Within PET-OMat-S (machine-learned potential), ZrVMoGa₄ (I4̄m2) is found to have a volume of 16.0 Å³ per atom.
Within PET-OMat-S (machine-learned potential), Ti₄NiZn (P4/mmm) is found to have a volume of 15.5 Å³ per atom.